{"compound": "Sr3Zn8Ga3 intermetallic", "space_group": "P-1", "system": "Va_Sr^{0} (next to 4 Ga and 12 Zn), vs. pure elements, 28 atoms/cell", "method": "HSE06 hybrid DFT", "remark": "doubtful: it includes the strain energy of another functional's geometry", "defect formation energy [eV]": 1.96}
{"compound": "Ag2GeS3", "space_group": "Cmc21", "method": "evGW0@r2SCAN", "energy at which optical absorption first reaches 10 per micrometre [eV]": 2.603, "R at 589 nm [%]": 24.44, "optical constant n at 589 nm": 2.951, "optical extinction coefficient at a wavelength of 589 nm": 0.104, "optical constant n at 193 nm": 2.302, "optical extinction coefficient at a wavelength of 193 nm": 1.482}
{"compound": "GeSi3TiZr(100)", "space_group": "C2", "system": "6.5 Å thick", "method": "r2SCAN+rVV10", "work function [eV]": 4.20}
{"compound": "Se8SiTa4(001)", "space_group": "F-43m", "system": "15.5 Å thick", "method": "rVV10", "remark": "doubtful: it includes the strain energy of another functional's geometry", "specific surface energy [J/m²]": 0.46}
{"compound": "Br3Cl2HfIZr", "space_group": "P1", "method": "r2SCAN+D3(BJ)", "volume [Å^3/atom]": 31.2}
{"compound": "gallium aluminum sulfide GaAlS3", "system": "Va_S^{0} (next to 3 Al and 1 Ga) in a sheet, 20-atom supercell", "method": "DFT (PBEsol)", "remark": "doubtful", "ionization potential (IP) [eV]": 6.18}
{"compound": "ruthenium iridium oxide Ru2IrO6", "space_group": "P-3m1", "method": "SevenNet-l3i5 (machine-learned potential)", "frequency of the lowest Γ-point optical mode (negative values denote imaginary frequencies) [1/cm]": 120.7}
{"compound": "strontium palladium silicide SrPd6Si4", "space_group": "P-6m2", "method": "r2SCAN meta-GGA", "cell parameter a [Å]": 7.053, "cell length c [Å]": 4.015}
{"compound": "barium strontium silver oxide BaSr2Ag3O6", "space_group": "C2/m", "method": "BEEF-vdW", "computed energy band gap [eV]": 0.00}
{"compound": "Mg3YPd4 intermetallic", "space_group": "P4/mmm", "system": "Va_Pd^{0}, 32-atom supercell", "method": "SCAN", "D(E) averaged from about 0.4 eV below to about 0.4 eV above E_F [states/eV per atom]": 0.383}
{"compound": "Ba3Mg2In7 intermetallic", "space_group": "R-3m", "method": "DFT (PBEsol)", "volume [Å^3/atom]": 28.4}
{"compound": "BaUSi2O8", "space_group": "Cmcm", "method": "DFT (PBEsol)", "E_f [eV atom⁻¹]": -3.02}
{"compound": "Ni3Fe4Cu intermetallic", "space_group": "Cmmm", "method": "PET-OMat-S (machine-learned potential)", "transverse acoustic velocity v_T in polycrystalline form [km s⁻¹]": 3.047, "Debye temperature Θ_D from the average sound velocity [K]": 451.0}
{"compound": "BaRhBiO6", "space_group": "P312", "system": "neutral Rh interstitial, 27-atom cell, from the pure elements", "method": "vdW-DF2", "remark": "doubtful: it includes the strain energy of another functional's geometry", "defect formation energy [eV]": -2.19}
{"compound": "α-magnesium sesquicarbide(001)", "system": "9.3 Å thick", "method": "HSE06 hybrid DFT", "ionization potential (IP) [eV]": 3.98}
{"compound": "Ta4FeZn", "space_group": "P4/mcc", "method": "r2SCAN meta-GGA", "cell parameter a [Å]": 6.192, "cell length c [Å]": 5.055, "mass density [g/cm3]": 14.48, "⟨d_NN⟩ [Å]": 2.546, "shortest interatomic distance [Å]": 2.527}
{"compound": "HfZrIr2W2 intermetallic", "space_group": "Imm2", "method": "r2SCAN meta-GGA", "volume [Å^3/atom]": 17.4}
{"compound": "zirconium titanium vanadium carbide Zr2Ti3VC6", "space_group": "P4/mmm", "system": "Ta_Ti (site 2 of 2), 1 out of 12", "method": "r2SCAN meta-GGA", "substitutional energy [eV]": -0.09}
{"compound": "hafnium tantalum vanadium carbide Hf2Ta2V3C7", "space_group": "R-3m", "method": "DFT (PBEsol)", "D(E) averaged from about 0.4 eV below to about 0.4 eV above E_F [states/eV per atom]": 0.415}
{"compound": "F2MgMnO8P2V", "space_group": "P-1", "system": "neutral vanadium interstitial, 30-atom supercell", "method": "r2SCAN meta-GGA", "largest displacement of a host atom [Å]": 0.333}
{"compound": "SrPb2F6", "space_group": "Immm", "method": "r2SCAN meta-GGA", "E_f [eV atom⁻¹]": -3.12}
{"compound": "rubidium potassium hydride Rb4KH5", "space_group": "R-3m", "system": "(11-20) surface, 6.2 Å thick", "method": "HSE06 hybrid DFT", "specific surface energy [J/m²]": 0.28}
{"compound": "Nb2Mn3Pt intermetallic", "space_group": "R-3m", "system": "Ag_Pt, 1 out of 4", "method": "vdW-DF3-opt1", "D(E) averaged from about 0.4 eV below to about 0.4 eV above E_F [states/eV per atom]": 1.150}
{"compound": "FePdNi3", "space_group": "P-1", "method": "PET-OMat-S (machine-learned potential)", "frequency of the lowest Γ-point optical mode (negative values denote imaginary frequencies) [1/cm]": 116.7}